bare C54-TiSi2(001) versus amorphous SiO2 with 4.1 OH per nm², initial uptake of HfCl4 after the inhibitor butylphosphonic acid (100 Pa; a full layer wherever it stays), precursor at 10 Pa
functional: transition-state theory on optB88-vdW//r2SCAN+rVV10 (no better than guessing on published processes)
remark: r2SCAN+rVV10 missed its lab check on sticking probabilities; first steps on ideal surfaces, not a film's selectivity; one patch of a glass that a learned potential made; the slab has a lower form; this approach missed its lab check on selectivity; uptake on SiO2 may be too high; uptake on TiSi2(001) may be too low
lg of the uptake rate on TiSi<sub>2</sub>(001) relative to that on SiO<sub>2</sub>, at 150 °C: 0.0
lg of the uptake rate on TiSi<sub>2</sub>(001) relative to that on SiO<sub>2</sub>, at 250 °C: 0.0

vacuum-separated HfO<sub>2</sub> (100) slab containing 6 cation layers and constructed from the monoclinic structure (space group P21/c), each surface carrying 2 added HCl per 27 Å²
functional: one-shot HSE06 on r2SCAN+rVV10 orbitals and geometries
remark: not checked against measurements; sensitive to the arrangement of H
change in ionization potential relative to the bare film (from the bulk VBM, averaged over both surfaces): 0.69 eV

a-InGaZnO<sub>4</sub> cooled at a rate of 3 × 10¹² K/s, Zn atom (bonded to 5 O; 2.66 Å from the defect) at interstitial H (charge +1; as a hydroxyl; nearest metals Zn at 2.3 Å, Ga at 2.4 Å, Zn at 2.4 Å, In at 2.6 Å and Zn at 2.7 Å)
functional: LAK on r2SCAN geometries
remark: such values missed their lab check; a learned potential made the glass
electric quadrupole interaction constant C_Q(⁶⁷Zn): -15.7 MHz

rearranged configuration of a-Al<sub>2</sub>O<sub>3</sub> with surface OH after HF adsorption at 3.6 molecules/nm², reaction HF(g) → HF(surface, split or whole), lateral cell area of 1.11 nm²
functional: RPBE//r2SCAN+rVV10
remark: not checked against measurements; a rebuilt layer, which a real surface needn't reach; one patch of a glass that a learned potential made
integral reaction energy at this coverage, averaged from zero coverage: -1.02 eV
mean ΔE<sub>rxn</sub> from 1.8 nm⁻² up to this coverage: -0.88 eV